Ba2CsFGeO4 (space group I4/mcm) was studied in HSE06, where its computed least direct gap equals 6.01 eV.
Ba2NaO12SrTa2Ti2 (space group P-4m2) was studied in r2SCAN, where its shear modulus equals 113 GPa and its Young's modulus equals 283 GPa.
As4Ga2MgSn (space group I-4) was studied in an optimally tuned hybrid (PBE-based, with a spin-orbit correction), where its computed excess of the least direct gap over the band gap, by the optimally tuned hybrid equals 0.00 eV.
Within a learned potential, on a structure that the potential relaxed and DFT didn't, As6KNaSi3Sn (space group C2/c) is found to have a volume by a learned potential, on a structure that it relaxed and DFT didn't of 25.44 Å³ per atom, a formation energy by a learned potential, on a structure that it relaxed and DFT didn't of -0.262 eV per atom and an energy above rivals by a learned potential, on a structure that it relaxed and DFT didn't of 17 meV per atom.
Within r2SCAN, TaMo3O8 (space group P1) is found to have a density of 7.37 g/cm³, an energy above competing phases of 56 meV/atom, a cohesive energy of 6.24 eV/atom and a states at Fermi level of 0.16 per eV per atom.
Within HSE06, Al2CdN4Si (space group Cmc21) is found to have a computed least direct gap of 3.61 eV and a computed band gap with spin-orbit coupling of 3.61 eV.
K4SnSi7As12 (space group C2/c) was studied in r2SCAN, where its magnetic moment equals 0.00 μB per atom.
Within r2SCAN, the (01-12) surface of AuScS2 (space group R-3m) is found to have a surface energy of 0.44 J/m².